{"compound": "trigonal Sn2In2STe4", "space_group": "P-3m1", "method": "r2SCAN+rVV10", "lowest optical phonon frequency at Γ (imaginary shown as negative) [cm^-1]": -50.70}
{"compound": "hexagonal manganese diselenide (MnSe2)", "space_group": "P6_3/mmc", "method": "rVV10", "remark": "not the ground state; doubtful: it relaxed to a cell whose proportions differ from the given one's by over 8%; without LO-TO splitting", "highest Γ-point phonon frequency [cm^-1]": 298}
{"compound": "orthorhombic Nb3Mo3RuIr", "space_group": "Pmm2", "method": "DFT (PBEsol)", "remark": "doubtful", "EPC constant λ": 1.337, "electronic mean free path ℓ at 300 K [nm]": 1.355}
{"compound": "arsenopyrite-type iridium pernitride", "system": "+2.4% [010] uniaxial strain", "method": "hybrid DFT (HSE06)", "calculated min. direct gap [eV]": 1.889, "energy relative to the unstrained structure [meV/atom]": 13.51, "stress along the uniaxial loading direction (positive for tension) [GPa]": 19.56}